- reaction Ru(tmm)(CO)3* → Ru(CO)3* + tmm* on Ru(0001) precovered with 3.1 tmm per nm², 1.59 nm² cell, tmm: trimethylenemethane: r²SCAN+rVV10//rev-vdW-DF2 (remark: the same calculation in rev-vdW-DF2 missed its lab check on clean surfaces' barriers; only an estimate, as no saddle converged; it binds differently on the clean surface; the clean surface's value is doubtful) transition-state destabilisation relative to the clean surface, both energies referenced to the gas (positive = less stable) 4.76 eV
- reaction MoF5* + BH2* → MoF4* + BH2F* on Mo(110) precovered with 23.2 B per nm², 1.12 nm² cell: r²SCAN+rVV10//rev-vdW-DF2 (remark: the same calculation in rev-vdW-DF2 missed its lab check on clean surfaces' barriers; the clean surface's value is doubtful; the barrier may be too low, as DFT didn't follow the whole path; only an estimate, as no saddle converged; further bonds break past the saddle) transition-state destabilisation relative to the clean surface, both energies referenced to the gas (positive = less stable) 3.13 eV
- reaction RhCp(CO)2* + H* → Rh(CO)2* + CpH* on Rh(111) precovered with 5.1 H per nm², 1.57 nm² cell: optB88-vdW//rev-vdW-DF2 (remark: the same calculation in rev-vdW-DF2 missed its lab check on clean surfaces' barriers; the clean surface's value is doubtful; only an estimate, as no saddle converged; the clean surface's cell may differ in width) transition-state destabilisation relative to the clean surface, both energies referenced to the gas (positive = less stable) 1.56 eV